DFT results

- NaInO2 [R-3m], +0.5% uniaxial strain along [0001]: DFT (LDA) volume 12.0 Å3/atom
- rutile RhO2, at 3 GPa: DFT-r2SCAN volume 10.2 Å3/atom